Computed values

Calculations on CuDy2Ga in P4/mmm, tetragonal with SevenNet-l3i5 (machine-learned potential) (remark: not the ground state) yield an elastic modulus C44 of 14.64 GPa, a Hill-averaged Poisson ratio of 0.381, a polycrystalline P-wave velocity of 3.276 km/s, a polycrystalline shear wave velocity of 1.437 km/s and a ΘD (elastic) of 173.0 K. Calculations on C2SiZr in Pmm2, orthorhombic with MACE-MPA-0 (machine-learned potential) yield a frequency of the lowest Γ-point optical mode (negative values denote imaginary frequencies) of 103.0 cm⁻¹.